Computed values

With r2SCAN, we obtain for InN (F-43m) a shear modulus (Hill average) of 54.59 GPa, a Young's modulus (Hill average) of 144.9 GPa, an elastic constant C11 of 178.2 GPa, an elastic constant C12 of 120.3 GPa, an elastic constant C44 of 83.45 GPa and a Poisson's ratio (Hill average) of 0.327.